Calculated properties

an extra W atom in amorphous SiO2 of ordinary density, built by bond switching, charge +3, Fermi level at mid-gap, mean over cells' lowest sites
functional: HSE06 on r2SCAN geometries
remark: not checked against measurements; the glass is a bond-switching model
solution energy (atomic W reference): 1.08 eV

adsorbate-free cubic-phase TaN(100) with structural distortion, Cl atom (bonded to 2 Ta of the surface) of reacted SiCl2 (split into ClSi (on N and Ta) and Cl (on Ta)), θ = 0.65 nm⁻²
functional: r2SCAN ΔSCF on r2SCAN+rVV10 geometries
remark: its lab check passed, but had no case like this; the thin slab distorts; the surface is metastable, as it has a lower form; includes a rearrangement of the slab; the slab is probably too thin, so it may be 0.4 eV off; other products may be lower
Cl 2p3/2 core-level binding energy (CLBE, Fermi-level reference, aligned to one measured peak): 199.12 eV

the reaction Ti(CH3)(Cp)* → Ti(Cp)* + CH3* on Si/Ti-terminated C54-TiSi2(131) (axes a < b < c)
functional: RPBE//rev-vdW-DF2
remark: this method puts whole depositions too far uphill
reaction energy at infinite separation of the adsorbed species: 0.54 eV

amorphous indium gallium zinc oxide with an atomic ratio of In:Ga:Zn = 2:3:1, O atom (bonded to 1 In and 2 Ga at 1.83 to 2.10 Å), sample 4, generated by quenching, no defect introduced
functional: LAK on r2SCAN geometries
remark: such values missed their lab check; a learned potential made the glass
¹⁷O NMR quadrupolar coupling parameter C_Q: 5.14 MHz

bare (0001)-oriented cobalt surface, surface Co atom (bonded to 9 Co, and to Mo of the adsorbate; 0.1 Å below the adsorbate-free surface's top heavy atom) beside the adsorbed product of the step MoO2Cl2 → MoO2Cl* + Cl*, θ = 1.19 nm⁻²
functional: RPBE ΔSCF on r2SCAN+rVV10 geometries
remark: its lab check passed, but had no case like this; its calibration, in a metal, may not carry over; the product may have lower forms; about the mean of a spin-split line
Co 2p3/2 core-level binding energy (CLBE, Fermi-level reference, aligned to one measured peak): 778.47 eV

W (tungsten) (Pm-3n, no. 223), diffusion of interstitial Cr
functional: optB86b-vdW on r2SCAN geometries
remark: not checked against measurements; activation energies built on it missed their lab check
barrier to long-range 3D migration: 0.76 eV

amorphous indium gallium zinc oxide with an atomic ratio of In:Ga:Zn = 1:4:1, Ga atom (bonded to 4 O; 3.05 Å from the defect) at interstitial H (charge +1; as a hydroxyl; nearest metals Ga at 2.4 Å, Ga at 2.4 Å, Ga at 2.8 Å, Zn at 3.0 Å and Ga at 3.1 Å)
functional: DFT-r2SCAN
remark: not checked against measurements; a learned potential made the glass; without the cell's charged background, about 0.2 eV higher per unit of positive charge; with the core hole its sign may differ
Ga 1s BE shift (initial state only) vs. mean Ga BE of the defect-free film: 0.05 eV
initial-state Ga 1s core-level binding energy shift relative to the same atom in the defect-free structure: 0.09 eV

a shorted capacitor of polar (Pca21) Hf0.5Zr0.5O2 (001) between W(110) electrodes, 8 cation planes thick, ordered alloy, bcc W strained to fit the film, abrupt single-domain model, polarization counted from cubic fluorite, with Ru in place of the metal of the electrode's first plane at its top interface, polarized away from the top interface, planes counted from the interface that the polarization points away from
functional: r2SCAN+rVV10
remark: not checked against measurements
LDOS at EF (cation plane 7): 0.0089 per eV per cation
LDOS at EF (cation plane 8): 0.22 per eV per cation

Mo3Si (trimolybdenum silicide) (Pm-3n, no. 223), C trapped at a vacancy of Si, C adjacent to 6 Mo
functional: PBEsol on rescaled r2SCAN geometries
remark: not checked against measurements
vacancy trapping energy of interstitial carbon neglecting zero-point energy (positive when trapping is favorable): 2.78 eV
Eb(C–vacancy) for interstitial C (positive = bound, incl. r²SCAN ZPE): 2.84 eV

(100) surface of silicon, initially bare with p(2×2) buckled dimers, after addition of 10.2 chlorine atoms per square nanometer, one impact of a neutral 35 eV Ar atom, θi = 0°, b = 1.55 Å from Cl at −0.7 Å and 1.81 Å from Cl at −1.9 Å relative to the top, T_slab = 0 K
functional: r2SCAN molecular dynamics
remark: one trajectory, not a mean
Ar projectile depth at deepest penetration (from the topmost host atom, positive downward): 4.49 Å
minimum projectile–Cl separation during the impact: 1.83 Å
minimum projectile–Si separation during the impact: 1.88 Å
largest recoil energy imparted to any one silicon atom of the target: 2.11 eV
largest recoil energy imparted to any one chlorine atom of the target: 6.40 eV

bare (111)-oriented gold surface, ordered monolayer of the amine C12H27N (R-NH2 → RNH2*, R = dodecyl), molecular coverage 5.49 nm⁻², 2 per periodic cell
functional: rev-vdW-DF2
remark: not checked against measurements; without the herringbone reconstruction; not every molecule is bonded to the surface
energy change per molecule on reaction of the gas with the uncoated surface (negative if energy is released): -1.56 eV
area-normalized reaction energy with respect to the uncoated substrate and the vapor (negative values favorable): -8.6 eV/nm²

densified SiO2 glass, reaction Si-O + NH3 → Si-NH2 + H-O of one molecule with one Si-O bond, single 1.65 Å bond picked for low TS energy, attacked Si 4-fold coordinated by O, leaving O 2-fold coordinated by Si, bond angle at that O 123°
functional: r2SCAN on r2SCAN+rVV10 geometries
remark: the same calculation in r2SCAN+rVV10 missed its lab check on reaction energies; the glass is a bond-switching model
product-state energy with the free molecule plus empty glass as the zero of energy (negative = more stable): 0.04 eV

corundum (alumina), Mo dopant on an Al site (Mo_Al), charge -1, spin 1, about C3 symmetry, nucleus: O with 3 Al at 1.80 to 1.93 Å and 1 Mo at 2.10 Å, 2.1 Å from the atom with the most spin, mean of 3 alike
functional: r2SCAN on HSE06 geometries
remark: in a test radical the isotropic part was over 25% off the all-electron value
¹⁷O isotropic hyperfine coupling constant: -3.68 MHz
¹⁷O anisotropic hfi parameter (A∥ − a)/2: 1.67 MHz

otherwise pristine AlN(10-10) surface, reaction NH3(g) + Cl* → NH2* + HCl(g) (exchange with a surface group; the molecule's H atom bonds to the surface group's Cl atom, and the rest of the molecule stays on the surface) at a surface Al atom, H adsorbed on a neighboring N atom, simulation cell of 1.23 nm²
functional: r2SCAN+rVV10
surface-normal dipole of the simulation cell at the TS minus that of the surface before reaction (positive outwards): 0.51 e Å
change in outward dipole moment per cell from the pre-reaction to the post-reaction surface (any gaseous product removed): 0.36 e Å

bare (111)-oriented aluminum surface, C atom (bonded to H, O and 2 C) of intact adsorbed AlMe2(OiPr), θ = 0.91 nm⁻²
functional: r2SCAN ΔSCF on r2SCAN+rVV10 geometries
remark: not checked against measurements
core-level C 1s binding-energy shift (relative to C bonded to H, O and 2 C in gaseous AlMe2(OiPr), after adding the adsorbate-free surface's work function): -1.08 eV
initial-state part of the C 1s shift (relative to C bonded to H, O and 2 C in gaseous AlMe2(OiPr), after adding the adsorbate-free surface's work function): 1.01 eV
final-state (screening) part of the C 1s shift (relative to C bonded to H, O and 2 C in gaseous AlMe2(OiPr), after adding the adsorbate-free surface's work function): -2.09 eV

cubic yttrium oxide (Ia-3, no. 206), Fe dopant on an Y site (Fe_Y), substitutional site 8a, coordination number 6 with O ligands, mean bond length at the site 2.28 Å
functional: DFT-HSE06
remark: this method missed its lab check on levels
spectral width of the emission at T = 300 K (h⁺ capture, initial q = -1): 0.69 eV